First-principles data

## monoclinic NbSCl (space group P21/m, monoclinic)
r2SCAN results
theoretical density: 4.10 g/cm3
energy relative to the most stable decomposition products: 69 meV atom⁻¹
atomisation energy per atom: 4.95 eV atom⁻¹
N(E_F): 0.37 per eV per atom

## monoclinic PH5Cl4 (space group Cm, monoclinic)
r2SCAN+rVV10 results
theoretical density: 1.71 g/cm3
energy relative to the most stable decomposition products: 11 meV atom⁻¹
atomisation energy per atom: 2.58 eV atom⁻¹

## tetragonal Os2LaP2 (space group I4/mmm, tetragonal)
r2SCAN results
theoretical density: 10.71 g/cm3
energy relative to the most stable decomposition products: 32 meV atom⁻¹
atomisation energy per atom: 6.27 eV atom⁻¹
N(E_F): 0.56 per eV per atom

## monoclinic PtBrCl (space group P21, monoclinic)
r2SCAN+D4 results
theoretical density: 7.04 g/cm3

## Ni4AlSi (space group P-6m2)
r2SCAN results
theoretical density: 7.34 g/cm3
energy relative to the most stable decomposition products: 53 meV atom⁻¹
atomisation energy per atom: 4.95 eV atom⁻¹
N(E_F): 0.53 per eV per atom

## trigonal NiTeSe (space group P3m1, trigonal)
r2SCAN results
theoretical density: 7.07 g/cm3
energy relative to the most stable decomposition products: 8 meV atom⁻¹
atomisation energy per atom: 3.42 eV atom⁻¹
N(E_F): 0.41 per eV per atom
expt.: NiTeSe (kitkaite, P-3m1): density = 7.19 g/cm³ (from lattice constants, X-ray)

## trigonal HgZr4F2 (space group P-3m1, trigonal)
r2SCAN results
theoretical density: 7.33 g/cm3
energy relative to the most stable decomposition products: 107 meV atom⁻¹
atomisation energy per atom: 5.03 eV atom⁻¹
N(E_F): 0.27 per eV per atom

## orthorhombic MnLiCl4 (space group Fdd2, orthorhombic)
r2SCAN+U+rVV10 results
theoretical density: 2.71 g/cm3

## KLuSe2 (space group I41/amd), no spin
r2SCAN results
theoretical density: 5.66 g/cm3
atomisation energy per atom: 4.36 eV atom⁻¹

## NiP2 (space group R-3)
r2SCAN results
theoretical density: 4.16 g/cm3
energy relative to the most stable decomposition products: 280 meV atom⁻¹
atomisation energy per atom: 3.96 eV atom⁻¹
expt.: NiP2 (C2/c): density = 4.62 g/cm³

## tetragonal Mn4OSe3 (space group P-4m2, tetragonal)
r2SCAN+rVV10 results
theoretical density: 4.81 g/cm3
atomisation energy per atom: 4.23 eV atom⁻¹

## hexagonal SnRhHf (space group P-62m, hexagonal)
r2SCAN results
theoretical density: 11.86 g/cm3
energy relative to the most stable decomposition products: 17 meV atom⁻¹
atomisation energy per atom: 5.78 eV atom⁻¹
N(E_F): 0.25 per eV per atom

## CaAg2F8 (space group I422)
r2SCAN results
theoretical density: 4.24 g/cm3
energy relative to the most stable decomposition products: 6 meV atom⁻¹
atomisation energy per atom: 3.39 eV atom⁻¹

## monoclinic TiCoLi2O4 (space group P2/c, monoclinic)
r2SCAN+U results
theoretical density: 4.20 g/cm3
energy relative to the most stable decomposition products: 17 meV atom⁻¹

## epsilon-FeO2H
r2SCAN+rVV10 results
theoretical density: 4.53 g/cm3
energy relative to the most stable decomposition products: 5 meV atom⁻¹
atomisation energy per atom: 4.72 eV atom⁻¹
expt.: FeO2H (phase not stated): density = 4.26 g/cm³

## tetragonal NbMnO4 (space group I-4m2, tetragonal)
r2SCAN results
theoretical density: 4.79 g/cm3
energy relative to the most stable decomposition products: 77 meV atom⁻¹
atomisation energy per atom: 6.00 eV atom⁻¹
N(E_F): 0.16 per eV per atom
expt.: NbMnO4 (rutile, P42/mnm): density = 5.02 g/cm³ (293 K, pycnometry)

## Mg3Mn4O8 (space group R-3m)
r2SCAN+U results
theoretical density: 4.41 g/cm3
energy relative to the most stable decomposition products: 41 meV atom⁻¹

## marcasite-type RuTe2 (space group Pnnm)
r2SCAN results
theoretical density: 8.53 g/cm3
energy relative to the most stable decomposition products: -398 meV atom⁻¹
atomisation energy per atom: 4.01 eV atom⁻¹
expt.: RuTe2 (pyrite, Pa-3): density = 9.066 g/cm³

## monoclinic Ni9Ti2Hf (space group C2/m, monoclinic), no spin
r2SCAN results
theoretical density: 9.42 g/cm3
atomisation energy per atom: 5.27 eV atom⁻¹
N(E_F): 0.231 per eV per atom

## trigonal AlMg2LuTe5 (space group P-3m1, trigonal)
r2SCAN+rVV10 results
theoretical density: 5.51 g/cm3
atomisation energy per atom: 3.72 eV atom⁻¹
N(E_F): 0.079 per eV per atom

## Ni9H (space group I4/mmm)
r2SCAN results
theoretical density: 9.08 g/cm3
energy relative to the most stable decomposition products: 24 meV atom⁻¹
atomisation energy per atom: 4.40 eV atom⁻¹

## Tl2AgPdF6 (space group Fm-3m)
r2SCAN results
theoretical density: 7.51 g/cm3
energy relative to the most stable decomposition products: 10 meV atom⁻¹
atomisation energy per atom: 3.31 eV atom⁻¹
N(E_F): 0.13 per eV per atom

## tetragonal CuF2 (space group I41/amd, tetragonal)
r2SCAN+D4 results
theoretical density: 4.58 g/cm3
energy relative to the most stable decomposition products: 66 meV atom⁻¹
expt.: CuF2 (P21/c): density = 4.85 g/cm³

## orthorhombic SnFeCsS3 (space group Cmcm, orthorhombic)
r2SCAN+rVV10 results
theoretical density: 4.06 g/cm3
energy relative to the most stable decomposition products: 110 meV atom⁻¹
atomisation energy per atom: 3.86 eV atom⁻¹

## monoclinic GdLi3Cl6 (space group C2, monoclinic)
r2SCAN+rVV10 results
theoretical density: 2.98 g/cm3
energy relative to the most stable decomposition products: 37 meV atom⁻¹
atomisation energy per atom: 4.02 eV atom⁻¹

## orthorhombic AuPdTbGe (space group Pna21, orthorhombic)
PBE results
theoretical density: 11.37 g/cm3
energy relative to the most stable decomposition products: 63 meV atom⁻¹
N(E_F): 0.40 per eV per atom

## Co3O4 (space group I222)
r2SCAN+U results
theoretical density: 4.42 g/cm3
energy relative to the most stable decomposition products: 287 meV atom⁻¹
expt.: Co3O4 (cubic, Fd-3m): density = 6.07 g/cm³ (298 K)

## monoclinic VNiF8 (space group Pc, monoclinic)
r2SCAN+U results
theoretical density: 3.46 g/cm3
energy relative to the most stable decomposition products: 25 meV atom⁻¹

## hexagonal CoV2B6 (space group P6/mmm, hexagonal)
r2SCAN results
theoretical density: 5.37 g/cm3
energy relative to the most stable decomposition products: 139 meV atom⁻¹
atomisation energy per atom: 6.14 eV atom⁻¹
N(E_F): 0.49 per eV per atom

## rhombohedral Mn3Tl2Br8 (space group R-3m, rhombohedral)
r2SCAN+U+rVV10 results
theoretical density: 4.91 g/cm3
energy relative to the most stable decomposition products: 49 meV atom⁻¹

## orthorhombic HfEuLiF7 (space group Cmcm, orthorhombic)
r2SCAN results
theoretical density: 6.03 g/cm3
energy relative to the most stable decomposition products: 65 meV atom⁻¹
atomisation energy per atom: 5.50 eV atom⁻¹

## tetragonal MnZn4N4F (space group I-4, tetragonal)
r2SCAN+rVV10 results
theoretical density: 5.61 g/cm3
energy relative to the most stable decomposition products: -5 meV atom⁻¹
atomisation energy per atom: 3.60 eV atom⁻¹